Computed values

- orthorhombic Al2TiO5 (aluminum titanate) (Pnnm): DFT (PBEsol) m_e* 2.02 m_e
- tetragonal CdB2O4 (cadmium metaborate) (I4/m), -1.2% [001] uniaxial strain: GLLB-SC m_e* 0.66 m_e
- orthorhombic ZrAl4GeS10 (Amm2): DFT (PBEsol) (remark: doubtful) m_e* 0.74 m_e
- Cd5HgS3Se3 (P3m1): DFT (r2SCAN) m_e* 0.10 m_e
- rhombohedral Sb2STe2 (R-3m): GAM (remark: doubtful: the gap is so narrow that the bands may be inverted) m_e* 0.09 m_e
- C6H5ClN2 (P-1): r2SCAN+D4 (remark: doubtful) m_e* 8.27 m_e
- orthorhombic Zn2PbO3 (Immm), under an applied pressure of 5 GPa: DFT (PBEsol) m_e* 0.93 m_e
- rhombohedral NbFeBiSrO6 (R3): TASK m_e* 1.63 m_e